First-principles data

HSE06+D3(BJ) run on C5H5N3O (space group P-1), at 6 GPa finished: calculated smallest direct gap = 3.483 eV